Calculated properties

r2SCAN+rVV10 run on C12H12BrP (C2/m, no. 12) finished: me* along b = 1.2 m_0, electron effective mass at 5° from the normal to the bc plane = 1.9 m_0, effective mass mn* for electrons 5° away from the c axis = 12 m_0
r2SCAN+rVV10 run on Bi2Se2S (Pnma, no. 62) finished: electron m* (∥ a) = 0.24 m_0, conduction-band effective mass along c = 0.68 m_0, me* along b = 0.99 m_0
r2SCAN+rVV10 run on SrPuBr6 (R-3, no. 148) finished: effective mass of electrons in the (001) plane = 25 m_0, conduction-band effective mass along c = 8.2 m_0
r2SCAN+rVV10 run on BaSnS3 (C2/c) finished: effective mass mn* for electrons 12° away from the c axis = 0.57 m_0, electron effective mass at 12° from the normal to the bc plane = 1.3 m_0, me* along b = 1.7 m_0
r2SCAN+rVV10 run on Co3Ta4Se12 (P-1, no. 2) finished: electron effective mass me* at 4° from a = 0.18 m_0, conduction-band effective mass 2° off the ac-plane normal = 1.2 m_0, electron mass 3° off the ab-plane normal = 4.3 m_0
r2SCAN+rVV10 run on (NH4)2Cu(PO3F)2·2H2O (C2/m, no. 12) finished: me* along b = 8.4 m_0
r²SCAN run on PbCrTcO6 (P312, no. 149) finished: effective mass of electrons in the (001) plane = 9.5 m_0, conduction-band effective mass along c = 1.4 m_0
r²SCAN run on AgIn(SeO4)2 (C2/m) finished: me* along b = 0.34 m_0, electron effective mass me* at 12° from a = 0.43 m_0, electron mass 12° off the ab-plane normal = 0.52 m_0